At the LAK level, orthorhombic ZrV2W3Si3 (Amm2) (remark: doubtful: it includes the strain energy of another functional's geometry) shows a ΔH_mix relative to ZrWSi (P-62m) and VWSi (P-62m) of 39.04 meV/atom.